* gallium arsenide [F-43m, No. 216], ordered alloy with Y substituting for 1 of 8 Ga atoms, neutral Ga7YAs8 supercell, space group F-43m, uniaxial tension along [111], all other stress components relaxed: r²SCAN shortest Ga-As distance (among the unstrained crystal's neighbours, at the highest stress) 2.43 Å, longest Ga-As distance (among the unstrained crystal's neighbours, at the highest stress) 2.96 Å, shortest Y-As distance (among the unstrained crystal's neighbours, at the highest stress) 2.74 Å, longest Y-As distance (among the unstrained crystal's neighbours, at the highest stress) 2.80 Å